Calculations on monoclinic Ni2PdCo (C2/m) (uniaxially strained by +1% along [100]) with DFT-PBE yield a N(E) within ~0.2 eV of E_F of 1.266 states/eV per atom, a mean Fermi velocity ⟨v_F⟩ of 2.535 10⁵ m/s, a spin polarisation of the electronic states near the Fermi level of -76.13 %, a maximum site-projected spin moment of 1.838 μB, an E(ε) − E(0) of 0.843 meV atom⁻¹ and a uniaxial stress (+ tensile, − compressive) of 2.473 GPa.
With DFT (LDA), we obtain for cubic InTi3 (Pm-3m) a N(E) within ~0.2 eV of E_F of 1.007 states/eV per atom and a mean Fermi velocity ⟨v_F⟩ of 2.273 10⁵ m/s.
When TaC (Fm-3m) is measured, the shear modulus is 221 GPa and the Young's modulus is 560 GPa. Calculations on WC-type tantalum carbide (P-6m2) with DFT-PBEsol yield a N(E) within ~0.2 eV of E_F of 0.806 states/eV per atom, a mean Fermi velocity ⟨v_F⟩ of 3.764 10⁵ m/s, a Hill-averaged shear modulus G_H of 146.1 GPa, an aggregate Young's modulus Y (VRH) of 378.9 GPa, a second-order elastic constant C11 of 536.0 GPa and a second-order elastic constant C12 of 183.1 GPa.
With DFT-PBE, we obtain for ZrSb2 (Fddd) (-2.25% biaxial strain in the (100) plane) a N(E) within ~0.2 eV of E_F of 0.626 states/eV per atom and a ⟨σ_∥⟩ (tension positive) of -3.907 GPa.
With DFT-PBEsol, we obtain for monoclinic CuCoGeSi (Pm) (uniaxially strained by +1.6% along [010]) a N(E) within ~0.2 eV of E_F of 0.349 states/eV per atom, an E(ε) − E(0) of 1.146 meV atom⁻¹ and a uniaxial stress (+ tensile, − compressive) of 1.431 GPa.
With DFT-PBE, we obtain for trigonal Sn2SeTe3 (P3m1) a N(E) within ~0.2 eV of E_F of 0.556 states/eV per atom.
With AM05, we obtain for tetragonal NbTiSr2O6 (P4/mmm) a N(E) within ~0.2 eV of E_F of 0.207 states/eV per atom.
With DFT-PBE, we obtain for hexagonal Ni2PI (P-6m2) a N(E) within ~0.2 eV of E_F of 0.821 states/eV per atom and a mean Fermi velocity ⟨v_F⟩ of 3.385 10⁵ m/s.
With DFT-PBEsol, we obtain for monoclinic Ni3PtGe2Si2 (Pm) (under biaxial strain of +1.5% in the (001) plane) a N(E) within ~0.2 eV of E_F of 0.299 states/eV per atom.
With DFT (LDA), we obtain for tetragonal PbZnSc2 (P4/mmm) (uniaxially strained by +1.5% along [100]) a N(E) within ~0.2 eV of E_F of 0.668 states/eV per atom and a mean Fermi velocity ⟨v_F⟩ of 3.068 10⁵ m/s.
Calculations on hexagonal HfTiSi (P63/mmc) (under biaxial strain of -1.2% in the (0001) plane) with DFT-PBEsol (remark: doubtful) yield a N(E) within ~0.2 eV of E_F of 0.368 states/eV per atom.
Calculations on monoclinic CoPtB2 (P21/m) (at the lattice parameters of FeCoB2) with DFT-PBE yield a N(E) within ~0.2 eV of E_F of 0.509 states/eV per atom.
With DFT-PBE, we obtain for tetragonal ZnO (zinc oxide) (P42/mmc) (remark: doubtful) a N(E) within ~0.2 eV of E_F of 0.043 states/eV per atom.
With PW91, we obtain for tetragonal AlCuRbN2 (P-4m2) (remark: doubtful: the run may have ended in a false, metastable or unconverged electronic or spin state) a N(E) within ~0.2 eV of E_F of 0.694 states/eV per atom and a maximum site-projected spin moment of 0.000 μB.
With DFT-PBE, we obtain for orthorhombic Sn8AuPd (C222) a N(E) within ~0.2 eV of E_F of 0.368 states/eV per atom.
With PBE+D3(BJ), we obtain for orthorhombic Se (selenium) (Pmma) (under biaxial strain of -1.5% in the (001) plane) a N(E) within ~0.2 eV of E_F of 0.455 states/eV per atom, a mean Fermi velocity ⟨v_F⟩ of 10.99 10⁵ m/s and a ⟨σ_∥⟩ (tension positive) of -1.338 GPa.
Calculations on Ir2B3 (C2/m) (-0.75% uniaxial strain along [001]) with DFT-PBE yield a N(E) within ~0.2 eV of E_F of 0.310 states/eV per atom.
Calculations on rhombohedral MoRuN2 (R-3m) with WC yield a N(E) within ~0.2 eV of E_F of 0.688 states/eV per atom and a mean Fermi velocity ⟨v_F⟩ of 4.637 10⁵ m/s.
With DFT-PBE, we obtain for orthorhombic PtSn2Cs2S4 (Fmmm) a N(E) within ~0.2 eV of E_F of 0.643 states/eV per atom.
Calculations on rhombohedral ZrBeCTe (R3m) with rev-vdW-DF2 yield a N(E) within ~0.2 eV of E_F of 0.708 states/eV per atom and a mean Fermi velocity ⟨v_F⟩ of 3.717 10⁵ m/s.
With DFT-PBEsol, we obtain for cubic SnCuAu2 (F-43m) (1.5 GPa) a N(E) within ~0.2 eV of E_F of 0.254 states/eV per atom and a mean Fermi velocity ⟨v_F⟩ of 9.735 10⁵ m/s.
With DFT-PBE, we obtain for A15 Mo3Ge (Pm-3n) a N(E) within ~0.2 eV of E_F of 0.542 states/eV per atom.
With DFT (r2SCAN), we obtain for orthorhombic NbWSi2 (Immm) a N(E) within ~0.2 eV of E_F of 0.515 states/eV per atom and a mean Fermi velocity ⟨v_F⟩ of 7.217 10⁵ m/s.
With DFT-PBE, we obtain for Li2OsFeN6 (R-3) a N(E) within ~0.2 eV of E_F of 0.548 states/eV per atom, a spin polarisation of the electronic states near the Fermi level of -43.37 % and a maximum site-projected spin moment of 1.295 μB.